DFT results

Q: What does r²SCAN give for interstitial N (Nᵢ) diffusion in titanium disilicide (No. 70) (axes a, b, c in order of increasing length, highest-energy saddle-point configuration for migration in the (001) plane, 3 Si and 2 Ti around N)?
A: The shortest N-Si distance is 1.83 Å, the shortest N-Ti distance is 1.87 Å, the distance of N from the nearest ideal Si site is 1.60 Å and the length of N's hop is 1.70 Å.